According to r²SCAN, a neutral Rh antisite on the Fe site (RhFe) in FeRhNi6 (No. 123) (32-atom cell) has a mean outward shift of the defect site's first shell of neighbours of 0.029 Å and a largest shift of a host atom of 0.031 Å.

At the r²SCAN level, the (001) surface plane of NbCoGe (No. 62) (7.1 Å film) shows a density of states within about 0.2 eV of the Fermi level of 1.012 states/eV per atom.

At the PBEsol level, In2BiSe (No. 12) shows a lattice constant a of 6.038 Å, a lattice constant b of 6.048 Å, a lattice constant c of 5.971 Å, a density of 7.884 g/cm³, a mean distance to the nearest neighbour of 2.985 Å and a mean distance from Bi to its 6 nearest neighbours of 3.009 Å.

According to B3PW91, a neutral As antisite on the Al site (AsAl) in GaAl2BAs4 (No. 25) (64-atom cell) (remark: doubtful) has a calculated widest gap near the Fermi level of 0.822 eV and a calculated gap between filled and empty levels of 0.822 eV.

At the LDA level, a substitutional S impurity at the O site (S_O) (next to 1 Se and 2 V) in H2VSeO5 (No. 2) (1 in 20) (remark: doubtful: it includes the strain energy of another functional's geometry) shows a substitution energy of 2.99 eV.

According to PET-MAD-S 1.6 (machine-learned potential), a two-dimensional crystal of Hf4S4Te3Se has an energy of formation of -1.47 eV per atom.

According to r²SCAN, AlGaPSb (No. 6) has a bulk modulus of 68 GPa.

According to r2SCAN+SOC, Ti3SnH (No. 221) has a density of states within about 0.4 eV of the Fermi level of 0.945 states/eV per atom.

According to HSE06, a substitutional N impurity at the S site (NS) in a sheet of Ga2SeS (1 in 8) has an ionization potential of 6.36 eV.

According to r²SCAN, Li4SO3H4 (Pm) has a volume of 9.4 Å³ per atom.

At the PBEsol level, the (001) surface plane of Ag6Al (No. 12) (18.8 Å film) shows a surface energy of 1.22 J/m².

According to r2SCAN+D3(BJ), a substitutional Mg impurity at the Cu site (MgCu) (site 1 of 2) in Cu2ZnSnO4 (No. 25) (1 in 8) has a substitution energy of -4.28 eV.

According to r2SCAN+SOC, the (11-20) surface plane of MgSc4AgZn2 (No. 166) (9.6 Å film) has a calculated band gap of 0.00 eV.

According to GAM, the (110) surface plane of Rh3Co7 (No. 38) (7.8 Å film) has a work function of 4.32 eV.

At the r²SCAN level, the (010) surface plane of Ta2Ni5 (No. 72) (10.9 Å film) shows a density of states within about 0.2 eV of the Fermi level of 0.882 states/eV per atom.

At the PET-MAD-S 1.6 (machine-learned potential) level, Mg3Y3Pd2Au (No. 189) shows an energy of formation of -0.71 eV per atom.